{"formula": "Nb5Ge3", "sg": "I4/mcm", "xc": "r2SCAN meta-GGA", "shear modulus G [GPa]": 102, "Young modulus [GPa]": 260}
{"formula": "Cu8MgO16Y3", "sg": "P1, #1", "xc": "r2SCAN+U", "shear modulus G [GPa]": 69, "Young modulus [GPa]": 180}
{"formula": "Ta10Co10AlGe9", "sg": "P-4", "xc": "r2SCAN meta-GGA", "shear modulus G [GPa]": 105, "Young modulus [GPa]": 268}
{"formula": "Rb2Sn2O3", "sg": "R-3m", "xc": "r2SCAN meta-GGA", "shear modulus G [GPa]": 23, "Young modulus [GPa]": 54}
{"formula": "Al6Ca3LiO12", "sg": "P63mc, #186", "xc": "r2SCAN meta-GGA", "shear modulus G [GPa]": 25, "Young modulus [GPa]": 65}
{"formula": "As2Ga3GeSb", "sg": "Pmn21, #31", "xc": "r2SCAN+rVV10", "shear modulus G [GPa]": 44, "Young modulus [GPa]": 108}
{"formula": "AlGeO6SiTl", "sg": "I41/a, #88", "xc": "r2SCAN meta-GGA", "shear modulus G [GPa]": 24, "Young modulus [GPa]": 62}
{"formula": "O5PbSr4", "sg": "I4, #79", "xc": "r2SCAN meta-GGA", "shear modulus G [GPa]": 51, "Young modulus [GPa]": 129}